DFT results

[HSE06] a regular Si-Si bond with added H near the interface of SiO2 on relaxed Si0.25Ge0.75(001), 0.7 Å into the Si0.25Ge0.75 from interface 2 (remark: one site in one model; a metastable level; this method missed its lab check): +1/0 trap level above the Si0.25Ge0.75 valence band edge = 0.48 eV